Simulation summary

At the optB88-vdW//r2SCAN+rVV10 level, the reaction [C4H7O2]* + Ru(tmm)(CO)3 → [C4H7O2]Ru(tmm)(CO)2* + CO (Ru(tmm)(CO)3 = tricarbonyl(trimethylenemethane)ruthenium) at a full inhibitor layer of butanoic acid (bound by nPrCOOH + OH* → C4H7O2* + H2O; 3.4 per nm²), less one molecule per cell, on amorphous SiO2 with 4.1 OH per nm² (1.45 nm² cell) (remark: not checked against measurements; one patch of a glass that a learned potential made; the slab has a lower form) shows a reaction energy (from the separated reactants to the adsorbed products) of 0.43 eV. According to r2SCAN+rVV10//rev-vdW-DF2, the elementary step cyclo[C(CHCH2)CH(O)CHCHCHCH]* + O* -> cyclo[C(CHCH)CH(O)CHCHCHCH]* + OH* on the Ru(10-15) surface (remark: not checked against measurements) has a reaction energy (each species adsorbed separately) of 0.25 eV.